F3K (#166)
functional: DFT (r2SCAN)
calculated min. direct gap: 3.07 eV

alpha-O5SV
functional: r2SCAN+rVV10
calculated min. direct gap: 1.71 eV

Br3IZr2 (#6)
functional: hybrid DFT (HSE06)
calculated min. direct gap: 0.99 eV

MgN2Zn2 (#164)
functional: hybrid DFT (HSE06)
calculated min. direct gap: 1.50 eV

F2Hg4S (#34)
functional: hybrid DFT (HSE06)
calculated min. direct gap: 2.04 eV

cubic Rb2Se
functional: r2SCANh
calculated min. direct gap: 3.03 eV
mass density: 3.19 g cm⁻³
energy above the convex hull of competing phases: -181 meV per atom
experiment: density = 3.22 g/cm³ (cubic, 298 K)

BaCdS2 (P3m1)
functional: hybrid DFT (HSE06)
calculated min. direct gap: 2.31 eV

F6MoW (#13)
functional: r2SCAN+U
calculated min. direct gap: 3.81 eV